DFT results

Si, Ge–N complex (Ge_Si–N_Si), charge 0, spin 1/2, about C3v symmetry, nucleus: Si with 4 Si at 2.35 to 2.36 Å, 7.8 Å from the atom with the most spin, mean of 3 alike / HSE (remark: sensitive to the k-mesh) / local spin population from Voronoi analysis 0.003 electrons / spin-up minus spin-down s occupation in the atom's PAW sphere 0.001 electrons / site-projected net spin of p character (PAW sphere) 0.001 electrons